At the r²SCAN+rVV10 level, an S atom (in ClOS; bonded to O and Cl) of reacted SOCl2 (split into ClOS (on Si) and Cl (on Si)) on (111) face of silicon whose topmost atoms each carry a single hydrogen atom (coverage 0.87 per nm²) (remark: other products may be lower) shows a bond length S-O of 1.65 Å, a bond length S-Cl of 2.02 Å and a height above the adsorbate-free surface's top heavy atom of 3.2 Å. According to r²SCAN, a S_O center in baddeleyite (ZrO2) (charge +2, at a 3-fold site of O, C1 symmetry) has a bond length S-O (at the defect) of 1.701 Å and a net spin moment of 0 μB.